{"compound": "CaMg14FeO16", "space_group": "P4/mmm", "method": "r²SCAN+U", "electrons per atom (filled shells, Fe 3d)": 6.2, "band centre from the valence band top (filled shells, Fe 3d) [eV]": -3.39, "electrons per atom (filled shells, O 2p)": 5.5, "band centre from the valence band top (filled shells, O 2p) [eV]": -3.72}
{"compound": "CaMg₂SnCl₈", "space_group": "P2/m", "method": "r²SCAN+rVV10", "electrons per atom (filled shells, Sn 5s)": 2.0, "band centre from the valence band top (filled shells, Sn 5s) [eV]": -4.50, "electrons per atom (filled shells, Sn 5p)": 1.3, "electrons per atom (filled shells, Cl 3p)": 5.7, "band centre from the valence band top (filled shells, Cl 3p) [eV]": -2.86}
{"compound": "ScAgGa", "space_group": "P63/mmc", "method": "r²SCAN", "electrons per atom (filled shells, Ga 4p)": 2.8, "band centre from the Fermi level (filled shells, Ga 4p) [eV]": -2.53}
{"compound": "Rb₃KVCl₆", "space_group": "R3̄c", "method": "r²SCAN+U+rVV10", "electrons per atom (filled shells, Cl 3p)": 5.7, "band centre from the valence band top (filled shells, Cl 3p) [eV]": -3.12}
{"compound": "Hf₄NiZn₃", "space_group": "P4/mmm", "method": "r²SCAN", "electrons per atom (filled shells, Hf 5d)": 3.5, "band centre from the Fermi level (filled shells, Hf 5d) [eV]": -2.13, "electrons per atom (filled shells, Ni 3d)": 8.8, "band centre from the Fermi level (filled shells, Ni 3d) [eV]": -2.35, "electrons per atom (filled shells, Zn 3d)": 9.9, "band centre from the Fermi level (filled shells, Zn 3d) [eV]": -7.46}
{"compound": "TiCu₄ZnAl₂", "space_group": "P4/mmm", "method": "r²SCAN", "electrons per atom (filled shells, Al 3p)": 3.0, "band centre from the Fermi level (filled shells, Al 3p) [eV]": -3.61}
{"compound": "Ti₇Zn₂In₃", "space_group": "Fmmm", "method": "r²SCAN", "electrons per atom (filled shells, In 5p)": 2.8, "band centre from the Fermi level (filled shells, In 5p) [eV]": -2.94}
{"compound": "Bi₄Sb₃Te", "space_group": "Pm", "method": "r²SCAN+rVV10", "electrons per atom (filled shells, Bi 6s)": 1.9, "band centre from the Fermi level (filled shells, Bi 6s) [eV]": -11.28, "electrons per atom (filled shells, Bi 6p)": 2.9, "band centre from the Fermi level (filled shells, Bi 6p) [eV]": -3.46, "electrons per atom (filled shells, Sb 5s)": 1.8, "band centre from the Fermi level (filled shells, Sb 5s) [eV]": -9.36}